DFT results

1. Sc4V23FeGe24 (C2): PBEsol incompressibility 156 GPa
2. (110)-oriented MgGeP2 surface (I-42d): band alignment in G0W0 (on r2SCAN's bands) (remark: about 0.3 eV more on a face of like energy) G0W0 conduction band offset relative to InP for the most stable surface 0.68 eV
3. YGaN2 (Pna21): HSE06 electron complexity factor (HSE06) 1, smallest principal electron effective mass (HSE06) 0.33 mₑ, effective mass m* of electrons along the axis of largest mass from the HSE06 hybrid functional 0.38 mₑ, min[E_CB2(k) − E_CB1(k)] for k near the CBM (HSE06) 0.37 eV, assured n-type complexity factor calculated with the HSE06 hybrid functional 1, assured m*_DOS,e (HSE06) 0.35 mₑ
4. Ca8Mg8SiO4(AsO4)7F8 (C2): r2SCANh calculated electronic band gap 1.85 eV